{"formula": "CuAlS2", "sg": "P-4m2", "case": "Al on S's site", "xc": "HSE06", "(+/0) level relative to the valence band maximum [eV]": 1.03, "(+/0) level's depth below the conduction band minimum [eV]": 1.72, "(0/-) level relative to the valence band maximum [eV]": 1.58, "(0/-) level's depth below the conduction band minimum [eV]": 1.17}
{"formula": "Ga2O3", "case": "Hf migration by the vacancy mechanism, β-phase, on Ga's site, paired with a vacancy of Ga, charge -2", "xc": "r²SCAN", "remark": "r2SCAN's barrier changed by -0.35 eV from the smaller supercell to the larger, so it may not be converged in the cell's size; this method missed its lab check", "activation energy for migration along [0 1 0] [eV]": 2.43}
{"formula": "beta-boron trioxide", "sg": "Cmc21, no. 36", "case": "H in an interstitial position (H_i), under the most favorable growth conditions for the defect", "xc": "r²SCAN with HSE06 band edges", "formation energy ΔE_f with the Fermi level at the center of the bandgap [eV]": 2.80}
{"formula": "Cu2MgSnTe4", "sg": "I-42m", "case": "Sb on Sn's site", "xc": "r²SCAN+rVV10 with HSE06 band edges", "(+/0) level relative to the valence band maximum [eV]": 0.41, "(+/0) level's depth below the conduction band minimum [eV]": 0.52, "(0/-) level relative to the valence band maximum [eV]": 0.84, "(0/-) level's depth below the conduction band minimum [eV]": 0.09}